Calculated properties

pristine GaP(110) surface, etch step *PH + HF(g) → F (on 1 Ga) + *PH-H (HF splitting its H-F bond; once the site has reacted with 1 HF), surface area of 1.25 nm² per cell; RPBE//r²SCAN+rVV10 (remark: not checked against measurements; other bonds change too); reaction energy ΔE for the same dissociation step (most stable product found relative to the isolated reactants, possibly bonded differently than in the equation): -0.32 eV
non-crystalline In–Ga–Zn oxide with [In]:[Ga]:[Zn] = 1:4:1, Zn atom (bonded to 5 O; 2.54 Å from the defect) at an O vacancy (charge 0; the missing O was bonded to 3 Ga and 1 Zn; nearest metals Ga at 1.4 Å, Ga at 1.8 Å, Ga at 2.4 Å, Zn at 2.5 Å and Ga at 3.7 Å); LAK on r²SCAN geometries (remark: such values missed their lab check; a learned potential made the glass); ⁶⁷Zn C_Q: -31.2 MHz
gaseous FeI2(CO)3, name: tricarbonyldiiodoiron; binary-encounter-Bethe (BEB) theory on G0W0 levels//ωB97X-D3(BJ) (remark: not checked against measurements; a ground state's spin is unsure); k_ion (Maxwellian electrons, kBT = 2 eV): 1.1e-15 m³/s; k_ion (Maxwellian electrons, kBT = 3 eV): 7.3e-15 m³/s; k_ion (Maxwellian electrons, kBT = 5 eV): 3.9e-14 m³/s; k_ion (Maxwellian electrons, kBT = 10 eV): 1.7e-13 m³/s
second transition state in the aqueous cleavage of the Si-N bond of SiCl(OH)2-NHSiH3 (a cluster model of nitride with leftover Cl) by water (helped by NH3), 3 further explicit waters, etchant at 1 mol/L, associative path; at this point: H transfer; ωB97M-V/SMD//B3LYP-D4; Wiberg bond index of the Si–N bond to the leaving group: 0.52; charge of the central Si in Knizia's intrinsic atomic orbital scheme: 1.69 e; leaving-nitrogen IAO charge: -1.04 e
chlorine substituted for silicon at the coincidence interface between silicon-terminated CoSi₂(111) and tantalum-terminated WC-structured TaN(0001), area per solute 0.86 nm², supercell with 7:12 surface cells, rotation angle 10.9°, in-plane strains in TaN of -2.2% and -2.2%; RPBE (remark: the same calculation in r2SCAN missed its lab check; an idealized interface, with no sites tried inside the TaN; the conductor would break within itself first); Rice-Wang change in work of separation per solute atom, solute on the CoSi₂ fracture surface (negative if embrittling): -2.41 eV
Wulff shape of polar orthorhombic (Pca21) Hf0.5Zr0.5O2, polar axis c, with water at a chemical potential of -1.0 eV from a free molecule's energy at 0 K, built from the faces (001), (010), (011), (100), (101), (110), (111); r²SCAN+rVV10 (remark: not checked against measurements); fraction of the total facet area that is (010): 8 %; fraction of the total facet area that is (011): 7 %
reaction Co(acac)2(g) + 5/3 (CH3)2NNH2(g) → Co(s) + 5/3 CH3NCH2(g) + 5/3 HCN(g) + 4 CO(g) + 13/3 CH4(g), acac: acetylacetonate; ωB97M-V with measured sublimation enthalpies (remark: this method missed its lab check); reaction enthalpy at 298 K: 2.47 eV
NiSi(010) surface step SiFN(CH₃)₂(ad) → SiN(CH₃)₂(ad) + F(ad) (Ni/Si-terminated, cell edges b < a < c); harmonic transition-state theory on RPBE//rev-vdW-DF2; log₁₀ of the forward rate constant kf (s⁻¹) at 200 °C: 7.3; log₁₀ of the forward rate constant kf (s⁻¹) at 300 °C: 8.6; log₁₀ of the forward rate constant kf (s⁻¹) at 400 °C: 9.4; common logarithm of the rate constant of the back reaction in s⁻¹ per site, at 300 °C and unit coverages: 9.7
SiH2CH3 adsorbed on Co/Si-terminated CoSi(100) precovered with 1.9 (Cp) per nm², 1.56 nm² cell; rev-vdW-DF2; shortest Si–Co bond length between adsorbate and surface: 2.27 angstrom; shortest bond from adsorbate Si to surface Si: 2.73 angstrom; shortest H–Co bond length between adsorbate and surface: 1.57 angstrom; intra-adsorbate C–H bond length: 1.10 angstrom; intra-adsorbate C–Si bond length: 1.90 angstrom; longest Si-H bond length in the adsorbate: 1.76 angstrom
A-type La₂O₃, N_O–Hᵢ complex, charge -1, spin 1/2, on the O site with 6 La at a mean 2.73 Å, about C3v symmetry, nucleus: La with 7 O at 2.30 to 2.78 Å, 4.6 Å from the atom with the most spin, mean of 3 alike; PBEsol on HSE06 geometries (remark: hardly checked against measurements for such a metal; this charge is never the stable one; the orbital term is left out, and may be large; the isotropic part lacks core polarization); isotropic HFCC for lanthanum-139: 17.6 MHz; anisotropic ¹³⁹La hyperfine coupling constant b (A∥ = a + 2b): -0.36 MHz
amorphous In-Ga-Zn oxide (In:Ga:Zn = 2:3:1), Ga atom (bonded to 6 O; 2.51 Å from the defect) at interstitial H (charge +1; as a hydroxyl; nearest metals Ga at 2.4 Å, Ga at 2.5 Å, In at 2.7 Å, Ga at 2.9 Å and Ga at 3.0 Å); DFT-r2SCAN (remark: such values missed their lab check; a learned potential made the glass); gallium-71 quadrupolar coupling C_Q: -6.0 MHz; electric-field-gradient (EFG) asymmetry η: 0.57
TaN (P6̄2m), He trapped at a vacancy of N, He adjacent to 3 Ta and 1 N; PBEsol on rescaled r²SCAN geometries (remark: not checked against measurements); ZPE-uncorrected E_bind(He_i–vacancy) with attraction taken as positive: 1.09 eV; zero-point-corrected vacancy binding energy E_bind of interstitial He (ZPE from r2SCAN, positive when binding is favorable): 1.15 eV
interstitial hydrogen near the 4H-SiC(112̄0)/SiO₂ interface, amorphous SiO₂ layer, 0.1 Å away from interface 1, bonded to 1 carbon when the charge is +1 and to 2 silicon when it is -1; HISS (remark: one site in one model; its depth differs with its charge; the same calculation in HSE06 missed its lab check); defect effective U parameter centered on charge state 0: 0.65 eV
fluorinated monoclinic HfO₂(1̄11) surface with 18.3 F atoms per nm², one impact of a neutral 50 eV Kr atom, projectile launched perpendicular to the surface, aimed to miss fluorine at height 1.0 Å by 1.14 Å and hafnium at depth 0.5 Å by 1.30 Å, 0 K substrate, negative depths lie above the highest host atom; r²SCAN molecular dynamics (remark: one trajectory, not a mean); distance from the impinging particle to its closest neighbor after 1.2 fs of simulation time: 3.34 angstrom; distance from the impinging particle to its closest neighbor after 7.3 fs of simulation time: 2.74 angstrom; distance from the impinging particle to its closest neighbor after 13.4 fs of simulation time: 2.19 angstrom; distance from the impinging particle to its closest neighbor after 19.6 fs of simulation time: 1.80 angstrom; distance from the impinging particle to its closest neighbor after 26.4 fs of simulation time: 1.89 angstrom; distance from the impinging particle to its closest neighbor after 34.1 fs of simulation time: 1.97 angstrom
monoclinic As2Se3 (P21/c), interstitial Pt; r²SCAN+rVV10 with HSE06 band edges (remark: a lower state may be missing; such peaks were too low in GaN); vertical emission energy for radiative electron capture by the +2 state: 0.78 eV
tetragonal SrTiO3 (I4/mcm), Cr on Ti's site, charge 0, spin 1, about C1 symmetry, nucleus: O with 1 Ti at 1.90 Å, 1 Cr at 1.99 Å and 3 Sr at 2.68 to 2.77 Å, 1.99 Å from the atom with the most spin; r²SCAN on HSE06 geometries (remark: some of the distortion may be the host's own; in a test radical the isotropic part was over 25% off the all-electron value); a_iso(¹⁷O): 0.82 MHz; ¹⁷O anisotropic hfi parameter (A∥ − a)/2: -1.71 MHz
near-interface C_O plus H in an a-Al₂O₃/a-InGaZnO₄ stack, 1.2 Å into the a-InGaZnO₄ from interface 1; HISS (remark: one site in one model; the glass itself may hold the carrier; the passivant doesn't stay bonded at the defect; includes a wider rearrangement of the stack; an unsure charge correction; its depth differs with its charge; the same calculation in HSE06 missed its lab check); +7/+5 CTL referenced to the VBM of amorphous InGaZnO₄: 2.67 eV
the aqueous conversion of [WF2(OH)2(H2O)2] (distorted octahedral, triplet) to [WOF2(H2O)3] (octahedral, singlet), balanced by liquid water; r²SCAN-D4/SMD//B3LYP-D4 with no outer waters (remark: not checked against measurements); standard Gibbs free energy change at 25 °C: 68.9 kJ/mol
reaction Al(CH₃CH(CH₂)CH₃)2F* → Al(CH₃CH(CH₂)CH₃)2* + F* on Al-terminated D023-ZrAl₃(110); rev-vdW-DF2 (remark: this method puts whole depositions too far uphill); ΔE_rxn (species adsorbed separately): 0.15 eV
amorphous InGaZnO₄ with a low mass density of 5.24 g cm⁻³, O vacancy holding one H (charge 0; as H on metal; the missing O was bonded to 2 In and 1 Ga; nearest metals Ga at 1.9 Å, In at 2.3 Å, In at 2.4 Å, In at 2.9 Å and Ga at 3.2 Å); DFT-r2SCAN (remark: not checked against measurements; a learned potential made the glass; this form is never the stable one in HSE06); standard deviation of the complete electron paramagnetic resonance line shape from hyperfine coupling to indium, gallium and hydrogen nuclei: 678.6 mT; standard deviation of the full EPR spectrum due to In, Ga and H hyperfine splittings excluding the largest-contributing nucleus: 23.3 mT; spin participation ratio (as a fraction of a cell of about 170 atoms): 0.035
low quartz (SiO₂), B_Si–Naᵢ complex, charge -1, spin 1/2, about C1 symmetry, nucleus: O with 2 Si at 1.60 to 1.66 Å, 1.66 Å from the atom with the most spin; DFT-HSE06 (remark: this charge is never the stable one); a_iso(¹⁷O): -57.3 MHz; ¹⁷O anisotropic hfi parameter (A∥ − a)/2: -2.53 MHz; ¹⁷O CQ: -5.71 MHz; EFG asymmetry (Vxx − Vyy)/Vzz: 0.20; integrated spin magnetization in the atom's Voronoi volume: 0.026 electrons; net s-electron spin within the atom's projector augmented-wave sphere: 0.006 electrons
transition state of nitrogen in-diffusion at the scandium-terminated ScSi(010) surface, axes c < a < b, 1.7 N atoms/nm², between its most stable site on the surface and that up to 2.15 Å deep; rev-vdW-DF2; maximum relaxation distance of any host atom: 0.31 angstrom; deformation energy E_def of the host lattice: 0.84 eV
the reaction HCHO* → HCO* + H* on Ru(0001) precovered with 1.3 hfac per nm², 1.59 nm² cell, hfac: hexafluoroacetylacetonate; harmonic transition-state theory on r²SCAN+rVV10//rev-vdW-DF2 (remark: the same calculation in rev-vdW-DF2 missed its lab check on clean surfaces' barriers; any barrier to entering the layer is left out); log10(sr) at 300 °C, with sr the reactive sticking coefficient without blocking by the layer: 0.0
a-In-Zn-O (cation ratio In:Zn = 2:1), O atom (bonded to 4 Zn; 2.40 Å from the defect) at interstitial H (charge +1; as a hydroxyl; nearest metals Zn at 2.4 Å, In at 2.5 Å, Zn at 2.5 Å, In at 2.9 Å and Zn at 3.1 Å); DFT-r2SCAN (remark: such values missed their lab check; a learned potential made the glass); nuclear quadrupole coupling constant C_Q of ¹⁷O: 2.55 MHz; electric-field-gradient (EFG) asymmetry η: 0.81